Computed values

CoIrCu₄In₆ (C2/m, #12); PET-OMat-S (machine-learned potential) (remark: doubtful: the cell and its end members may not have kept one structure); E$_{mix}$ (ref. CoCu$_{2}$In$_{3}$ and IrCu$_{2}$In$_{3}$, both P-3m1) 2.103 meV/atom
PtSeTe (P-3m1, #164); r²SCAN+D3(BJ); unit-cell parameter a 3.903 Å; cell length c 20.43 Å
TiV$_{3}$C$_{2}$P$_{2}$ (P3m1, #156), neutral vacant P site (Va$_{P}$) (next to 3 Ti and 3 V), 32-atom cell; hybrid DFT (HSE06); density of electronic states g(E) within roughly 0.4 eV on either side of the Fermi level 0.357 states/eV per atom
Y$_{3}$AsS$_{2}$(10-10) slab (P-3m1, #164), 3.4 Å film; hybrid DFT (HSE06) (remark: doubtful: the k-points may have missed a band edge, or a crossing of bands); computed direct band gap 0.813 eV
WRh$_{2}$(010) slab (Pnma, #62), 6.5 Å film; WC; WF 4.85 eV
1T-HfTe2 (P-3m1), Fe substituting for Hf, 1 in 9; rVV10; substitution energy E$_{sub}$ 2.95 eV
WMoS$_{4}$, vanadium dopant on a Mo site in a sheet, 1 in 6; hybrid DFT (HSE06) (remark: doubtful: it includes the strain energy of another functional's geometry); substitution energy E$_{sub}$ 0.43 eV
SrMg$_{5}$ (P4/mmm, #123), neutral vacant Sr site (Va$_{Sr}$), 54-atom cell, Mg-rich; DFT-LDA (remark: doubtful: it includes the strain energy of another functional's geometry); energy of formation 1.40 eV
YMn₃Al₄O₁₂ (Im3̄), Ge replacing Mn, sublattice concentration 1/6; PBE0 (remark: not the ground state); computed HOMO-LUMO energy gap ΔE$_{HL}$ 2.567 eV; total magnetization of the cell 21 Bohr magnetons; maximum site-projected spin moment 4.558 Bohr magnetons
NaSbS$_{2}$ (C2/m, #12); optB88-vdW; conduction-band effective mass 0.24 m_e
Ga$_{7}$AlAs$_{8}$ (Fmm2, #42), Si dopant on a Ga site (Si$_{Ga}$) (site 2 of 3), 1 in 14; PET-OMAD-S (machine-learned potential); substitution energy E$_{sub}$ 0.67 eV
CaPdIn$_{2}$(001) slab (Cmcm, #63), 7.7 Å film; hybrid DFT (HSE06); computed bandgap 0.00 eV
BaCuSnSb (P2$_{1}$/m, #11), neutral Cu self-interstitial (Cu$_{i}$), 32-atom cell, from the pure elements; DFT (r2SCAN); energy of formation 1.01 eV
HfVGe(100) slab (P4/nmm, #129), 14.6 Å film; vdW-DF3-opt1 (remark: doubtful: it includes the strain energy of another functional's geometry); E$_{surf}$ 2.68 J/m^2
IrGe$_{4}$ (P3$_{1}$21, #152), Ru dopant on an Ir site (Ru$_{Ir}$), 1 in 6; optB88-vdW (remark: doubtful: it includes the strain energy of another functional's geometry); substitution energy E$_{sub}$ 0.40 eV
MgFeIr$_{2}$(110) slab (Fm-3m, #225), 8.5 Å film; DFT (r2SCAN) (remark: doubtful); E$_{surf}$ 2.22 J/m^2
CrMnNi$_{4}$ (Amm2, #38); BEEF-vdW (remark: doubtful); density of electronic states g(E) within roughly 0.4 eV on either side of the Fermi level 1.333 states/eV per atom; spin polarization near E$_{F}$ -2.91 %; maximum site-projected spin moment 2.165 Bohr magnetons
La$_{2}$CrGa$_{6}$ (Fm-3m, #225); DFT (PBEsol) (remark: not the ground state); lowest zone-center optical phonon frequency (negative if imaginary) 84.20 cm^-1
Cs$_{2}$TcBr$_{6}$ (Fm-3m, #225); r²SCAN+SOC; density of electronic states g(E) within roughly 0.2 eV on either side of the Fermi level 1.322 states/eV per atom
Ti$_{3}$Zn$_{2}$Ga (P4/mmm, #123); DFT (PBEsol); ΔH$_{f}$ -0.33 eV per atom
Zr3Ti2Zn, (110) film, about 9 Å thick, with Mn for the outermost Ti; vdW-DF3-opt1; WF 3.68 eV
Ca3IrIn3Ge2 (P31m), Si substituting for Ge, 1 in 6; hybrid DFT (HSE06); density of electronic states g(E) within roughly 0.4 eV on either side of the Fermi level 0.430 states/eV per atom
CrFeSb$_{4}$ (P2/m, #10); DFT (r2SCAN); density of electronic states g(E) within roughly 0.2 eV on either side of the Fermi level 0.415 states/eV per atom; spin polarization near E$_{F}$ -50.82 %; maximum site-projected spin moment 3.358 Bohr magnetons
TaPd (P4/nmm, #129), Ca dopant on a Ta site (Ca$_{Ta}$), 1 in 16; r²SCAN+SOC; substitution energy E$_{sub}$ 1.20 eV